According to r2SCAN+U, Fe2(SeO4)3 [P2_1/c] has a bulk over shear modulus of 1.47, a longitudinal sound speed of 5.05 km/s, a transverse sound speed of 3.01 km/s, a mean sound speed of 3.33 km/s, a Debye temperature of 416 K and a minimum lattice thermal conductivity of 1.1 W/(m K). According to DFT (r2SCAN), Mg6NiBi2 [P-62m] (remark: metallic, and in good metals electrons carry most of the heat) has a bulk over shear modulus of 1.98, a longitudinal sound speed of 3.90 km/s, a transverse sound speed of 2.14 km/s, a mean sound speed of 2.38 km/s, a Debye temperature of 252 K and a minimum lattice thermal conductivity of 0.57 W/(m K). According to DFT (r2SCAN), Y2Rh2Cu [Immm] (remark: metallic, and in good metals electrons carry most of the heat) has a bulk over shear modulus of 3.40, a longitudinal sound speed of 4.59 km/s, a transverse sound speed of 2.11 km/s, a mean sound speed of 2.38 km/s, a Debye temperature of 264 K and a minimum lattice thermal conductivity of 0.68 W/(m K). At the DFT (r2SCAN) level, YHf2Zr3N6 [C2/m] (remark: metallic, and in good metals electrons carry most of the heat) shows a bulk over shear modulus of 1.55, a longitudinal sound speed of 7.15 km/s, a transverse sound speed of 4.21 km/s, a mean sound speed of 4.67 km/s, a Debye temperature of 603 K and a minimum lattice thermal conductivity of 1.6 W/(m K).